When bis(ethylbenzene)molybdenum adsorbed on a full inhibitor layer of aniline (bound by aniline → C6H6N* + ½ H2; 2.7 per nm²) on clean W(110) surface (supercell area of 1.48 nm²) is calculated with transition-state theory on optB88-vdW//r2SCAN+rVV10 (remark: not checked against measurements; a structure isn't fully relaxed; with estimated vibrations), the Ea(molecular desorption, 250 °C) in the Arrhenius rate law is 1.06 eV, the log10 of the molecular desorption rate constant in s⁻¹ at 150 °C is 5.8, the log10 of the molecular desorption rate constant in s⁻¹ at 250 °C is 8.3 and the log10 of the molecular desorption rate constant in s⁻¹ at 350 °C is 9.9.